r2SCAN-D4//PBE0-D3(BJ) predicts that the gas-phase reaction Ti(N(CH3)2)2Cl2 → Ti(N(CH3)2)2Cl + Cl (remark: not checked against measurements) has a reaction enthalpy at 298 K of 461.6 kJ mol⁻¹.

r2SCAN-D4//PBE0-D3(BJ) gives the gas-phase reaction Zr(vinyl)4 → ZrH(vinyl)3 + C2H2 (remark: not checked against measurements) a reaction enthalpy at 298 K of 186.3 kJ mol⁻¹.